Calculated properties

According to DFT (r2SCAN), Al on Ti's site next to Ga on Ti's site in rutile TiO2 [P42/mnm] (charge -2) (remark: such values missed their lab check, which had only other elements) has a mean initial-state Ti 2p binding energy shift of 2 atoms at 3.1 Å from the defect centre, relative to the pristine crystal of -0.19 eV and a mean initial-state Ti 2p binding energy shift of 2 atoms at 4.4 Å from the defect centre, relative to the pristine crystal of -0.01 eV.